DFT results

Task: estimate the r²SCAN result for K2Pd(SO4)2 [P-1].
Answer: average volume per atom 16.6 Å^3/atom

Task: estimate the r²SCAN result for Co1 In1 Rh2 Sc4 [R-3m].
Answer: shortest Sc–Co distance 2.67 angstrom, shortest Sc–Rh distance 2.73 angstrom and shortest Sc–In distance 2.92 angstrom

Q: What does r²SCAN give for Fe1 Hf1 Pt2 [P4/mmm]?
A: The DOS at E_F with SOC is 0.38 per eV per atom and the E_coh (SOC) is 6.03 eV atom⁻¹.

Q: What does r²SCAN give for Ta4FeSi [P4/mcc]?
A: The average QTAIM charge of Ta is 0.65 e, the average QTAIM charge of Fe is -1.26 e and the average QTAIM charge of Si is -1.33 e.

Task: estimate the HSE result for Cl4 Ga1 K2 Tl1 [P2/m].
Answer: calculated band gap 4.35 eV

Q: What does r²SCAN give for Ag2PdIrF8 [P-1]?
A: The average volume per atom is 14.7 Å^3/atom.

Task: estimate the r²SCAN result for Li4 Np3 Se8 V1 [R-3m].
Answer: normalized first moment of the occupied Se 4p projected density of states about E_F -2.85 eV

Q: What does r²SCAN give for Na3 S4 Ta1 [Fdd2]?
A: The average QTAIM charge of Na is 0.87 e, the average QTAIM charge of Ta is 2.09 e and the average QTAIM charge of S is -1.18 e.

Task: estimate the r2SCAN+rVV10 result for KPmTe4 [P4/nbm].
Answer: enthalpy of formation -1.14 eV atom⁻¹

Q: What does r²SCAN give for Au1 Mg1 Zn1 [P-62m] (remark: metallic, and in good metals electrons carry most of the heat)?
A: The bulk modulus divided by modulus of rigidity is 4.03, the P-wave velocity V_P is 3.66 km/s, the v_t is 1.58 km/s, the average sound velocity is 1.79 km/s, the Debye temperature is 204 K and the minimal lattice thermal conductivity (k_min) is 0.56 W/mK.

Q: What does r2SCAN shifted to the HSE06 gap give for Cs1 F12 In3 Tl2 [R-3m]?
A: The direct absorption edge (α = 1 μm⁻¹) is 5.46 eV, the calculated absorption onset relative to the band gap is 0.17 eV, the direct absorption edge (α = 10 μm⁻¹) is 5.73 eV, the direct absorption coefficient at 589 nm is 0.00 per μm and the ideal PCE at 0.5 μm absorber thickness (direct transitions only) is 0.0 %.

Task: estimate the r²SCAN result for Cu5 P1 Sn1 [P4/mmm].
Answer: n(Cu 3d) per atom summed over filled states 9.7, normalized first moment of the occupied Cu 3d projected density of states about E_F -3.48 eV, n(Sn 5s) per atom summed over filled states 1.5, normalized first moment of the occupied Sn 5s projected density of states about E_F -8.32 eV, n(Sn 5p) per atom summed over filled states 3.5 and normalized first moment of the occupied Sn 5p projected density of states about E_F -3.95 eV

Task: estimate the r²SCAN result for I2 K4 O9 [P63/mmc].
Answer: energy offset between the first and second valence bands 0.00 eV

Q: What does r2SCAN+rVV10 give for C7H3Br2NO [P-1]?
A: The calculated direct gap E_g^dir is 3.56 eV.

Q: What does r²SCAN give for Al1 La1 Ni1 Pd1 [R3m]?
A: The enthalpy of formation is -0.68 eV atom⁻¹.

Task: estimate the r²SCAN result for Eu1 Li3 Mn1 N3 [R-3].
Answer: shortest Mn–N distance 1.78 angstrom, shortest Li–N distance 2.03 angstrom and shortest Eu–N distance 2.53 angstrom

Q: What does r²SCAN give for Al3 Ca4 Pd2 [C2/m]?
A: The single-crystal elastic constant C44 is 33.0 GPa, the single-crystal elastic constant C55 is 16.0 GPa, the single-crystal elastic constant C66 is 36.2 GPa, the single-crystal elastic constant C15 is -7.3 GPa, the single-crystal elastic constant C25 is -5.7 GPa and the single-crystal elastic constant C35 is 4.2 GPa.

Q: What does r2SCAN+U shifted to the HSE06 gap give for As4 Fe3 O16 Zn3 [P21/c]?
A: The refractive index at 589 nm nearly parallel to a* is 1.86, the refractive index along the b axis at 589 nm is 1.88 and the RI at 589 nm (4° from the c axis) is 1.90.

Task: estimate the r²SCAN result for ordered YGa1.5Al0.5 [Cm].
Answer: average QTAIM charge of Y 1.51 e, average QTAIM charge of Ga -1.13 e and average QTAIM charge of Al 0.38 e

Q: What does r²SCAN give for Al3 Mn1 Ni4 [R-3m]?
A: The bulk resistivity times mean free path along the axis where the product is largest is 12.6 ×10⁻¹⁶ Ω m².

Task: estimate the r2SCAN+rVV10 result for Al1 Ba1 Pd1 Sr1 [R3m].
Answer: average volume per atom 36.0 Å^3/atom

Task: estimate the r2SCAN+rVV10 result for Hf1 Nb1 Te4 [P-3m1].
Answer: reflection dip wavelength λ_dip 480 nm and R_min at the reflectivity dip 28 %

Q: What does r2SCAN+rVV10 give for Y2InTe4 [Fd-3m]?
A: The DOS at E_F with SOC is 0.36 per eV per atom.

Q: What does r²SCAN give for Y2FePt3Si4 [P-4m2]?
A: The DOS at E_F with SOC is 0.42 per eV per atom and the E_coh (SOC) is 5.70 eV atom⁻¹.

Q: What does r²SCAN give for Co5 Fe1 S8 [F-43m]?
A: The enthalpy of formation is -0.53 eV atom⁻¹.

Q: What does r²SCAN give for Ag1 Au4 Mg2 Y1 [R-3m]?
A: The DOS at E_F with SOC is 0.37 per eV per atom.

Task: estimate the r2SCAN+rVV10 result for CsMgSbTe3 [Cmc21].
Answer: enthalpy of formation -0.78 eV atom⁻¹

Task: estimate the r²SCAN result for Al1 Ga1 La1 [P-6m2].
Answer: optical absorption per unit volume of a small spherical particle in water between 400 and 700 nm 14 μm²/μm³ and optical absorption per unit volume of a small spherical particle in water between 700 and 1350 nm 5.4 μm²/μm³

Task: estimate the r2SCAN+rVV10 result for Cu1 Pa1 Rb1 Se3 [Cmcm].
Answer: n(Rb 4p) per atom summed over filled states 6.0, DOS-weighted average of E − E_VBM over occupied Rb 4p states -11.86 eV, n(Cu 3d) per atom summed over filled states 9.7, DOS-weighted average of E − E_VBM over occupied Cu 3d states -2.77 eV, n(Pa 6d) per atom summed over filled states 2.5 and n(Pa 5f) per atom summed over filled states 1.9

Task: estimate the r²SCAN result for Sr2Pd4ZnSn3 [P-4m2].
Answer: width of the energy range where the principal components of Re ε differ in sign 0.00 eV and mean ε2 over 800–2500 nm (interband only, no Drude term) 35

Task: estimate the r²SCAN result for Sc5Al2Sn [I4/mcm].
Answer: interband contribution to ε_2 at 3 eV 9.4 and interband contribution to ε_2 at 5 eV 7.4

Q: What does r²SCAN give for Ni4 Sb2 Sr1 [R-3m]?
A: The zz component of the Sr electric-field-gradient tensor in its principal axis system is -1.51 ×10²¹ V/m², the asymmetry parameter η of the Sr EFG tensor is 0.00, the unsigned quadrupole coupling constant (QCC) of Sr is 11.2 MHz, the highest nuclear quadrupole resonance frequency of strontium is 1.86 MHz, the zz component of the Sb electric-field-gradient tensor in its principal axis system is -9.36 ×10²¹ V/m² and the asymmetry parameter η of the Sb EFG tensor is 0.00.